First-principles data

In3GaTe4, sheet by GGA-PBEsol (remark: doubtful) -> EA 4.01 eV
Cd2Zn2S3Se (No. 156) by RPBE -> formation energy per atom -0.68 eV per atom